Calculated properties

With r2SCAN+U, we obtain for Li4NiMn3(PO4)4 (space group Pm) a m(Ni) of -1.73 Bohr magnetons.